Calculated properties

Within r2SCAN, Mg11Rh2 (I-43m) is found to have a number of interstitial electrons per formula unit of 0.36.
Within r2SCAN+rVV10, monoclinic HgFr<sub>2</sub>I<sub>4</sub> (No. 11) is found to have an E<sub>form</sub> of -1.2 eV/atom.
orthorhombic VLa<sub>3</sub>CaO<sub>8</sub> (No. 63) was studied in r2SCAN shifted to the HSE06 gap, where its direct absorption edge (α = 1 μm⁻¹) equals 4.34 eV, its computed absorption edge offset above E<sub>g</sub> equals 0.39 eV, its direct absorption edge (α = 10 μm⁻¹) equals 5.08 eV, its 589 nm absorption coefficient due to k-conserving transitions equals 0.00 per μm and its limiting efficiency of a 0.5-micrometre-thick solar cell based on the direct absorption spectrum equals 0.0 %.
orthorhombic ordered Ta<sub>0.0625</sub>Nb<sub>0.9375</sub> (No. 65) was studied in r2SCAN, where its number of 5d electrons per tantalum atom in filled states equals 3.9, its mean energy of the filled tantalum 5d states measured from the Fermi level equals -1.67 eV, its number of 4d electrons per niobium atom in filled states equals 4.2 and its mean energy of the filled niobium 4d states measured from the Fermi level equals -1.64 eV.
Within r2SCAN, monoclinic NiCa<sub>2</sub>Si<sub>2</sub> (No. 12) is found to have a ⟨q<sub>Bader</sub>⟩(Ca) of 1.34 e, a ⟨q<sub>Bader</sub>⟩(Ni) of -0.86 e and a ⟨q<sub>Bader</sub>⟩(Si) of -0.91 e.
Within r2SCAN, monoclinic Rh<sub>2</sub>Ag<sub>5</sub>F<sub>12</sub> (No. 12) is found to have a ΔE<sub>hull</sub> of 56 meV per atom, a cohesive energy per atom of 3.33 eV/atom and a density of 5.85 g/cm3.
Within r2SCAN, orthorhombic AgSc<sub>3</sub> (No. 71) is found to have an imaginary part of the dielectric constant due to interband transitions at 0.5 eV of 72, an imaginary part of the dielectric constant due to interband transitions at 0.75 eV of 46, an imaginary part of the dielectric constant due to interband transitions at 1 eV of 29, an imaginary part of the dielectric constant due to interband transitions at 1.25 eV of 22, an imaginary part of the dielectric constant due to interband transitions at 1.5 eV of 18 and an imaginary part of the dielectric constant due to interband transitions at 2 eV of 15.
Within r2SCAN+rVV10, tetragonal ordered CdSn<sub>0.5</sub>Si<sub>0.5</sub>As<sub>2</sub> (No. 121) is found to have an imaginary part of the dielectric constant due to interband transitions at 3 eV of 8.9 and an imaginary part of the dielectric constant due to interband transitions at 5 eV of 11.
Within r2SCAN, orthorhombic PtNi<sub>2</sub> (No. 63) is found to have a density of states at the Fermi energy of 1.10 per eV per atom.
tetragonal Am<sub>4</sub>NpO<sub>10</sub> (No. 139) was studied in r2SCAN, where its density of states at the Fermi energy equals 0.62 per eV per atom.
Within r2SCAN, rhombohedral GaCo<sub>2</sub>La (No. 166) is found to have an avg. Bader vol. (La) of 25.7 Å³, an avg. Bader vol. (Co) of 16.4 Å³ and an avg. Bader vol. (Ga) of 19.8 Å³.
tetragonal Co<sub>2</sub>Hf<sub>2</sub>La (No. 139) was studied in r2SCAN, where its E<sub>form</sub> equals -0.1 eV/atom.